LaYIr<sub>2</sub>P<sub>2</sub>O<sub>2</sub> in P4mm, #99 by r2SCAN meta-GGA -> unscreened Drude plasma energy 3.43 eV, lowest principal unscreened plasma frequency 0.57 eV, position of the lowest plasmon resonance 16.57 eV, α<sub>s</sub> (opaque sample) 64 %, visible light transmittance of a 10 nm film 48 %, hyperbolic bandwidth 0.57 eV
BaCoGa<sub>3</sub> in Pm-3m, #221 by r2SCAN meta-GGA -> occupation n_4p per Ga atom 2.2, gallium 4p band centre (filled states only, Fermi level at zero) -3.11 eV
Na<sub>3</sub>Ce<sub>2</sub>YSe<sub>6</sub> in C2/m, #12 by HSE06 hybrid DFT -> computed min. direct gap 3.07 eV
MnNbO<sub>3</sub>F in P2<sub>1</sub>/m, #11 by r2SCAN+U -> computed min. direct gap 2.82 eV